Calculated properties

compound; symmetry; functional; ΔEf [eV per atom]; measured
Zn16Si7CO40; Cm; r2SCAN; -1.8; -
Bi2TeS2; R3m, No. 160; r²SCAN+D4; -0.4; -
NaCaAsO4; Pnma, No. 62; r2SCAN; -2.3; -
alpha-lead(II) orthovanadate; -; r2SCAN; -2.1; Pb3V2O8 (P21/c): formation enthalpy = -2374 kJ/mol (298 K)
In2SnTe; I-42d, No. 122; r²SCANh; -0.3; -
HoSbTe3; R3m, No. 160; r²SCAN+D4; -0.9; -
CsAu3Si2; Pmmn, No. 59; r2SCAN; -0.2; -
HgInAsSe; R3m, No. 160; r2SCAN; -0.3; -
NaLuS2 (sodium lutetium sulfide); R-3m, No. 166; r2SCAN; -2.1; -
Ge3Sb2O9; P63/m, No. 176; HSE06; -1.6; -
AgZn2InTe4; I-42m, No. 121; HSEsol; -0.5; -
TiTa2O6; P-1, No. 2; r2SCAN; -3.0; -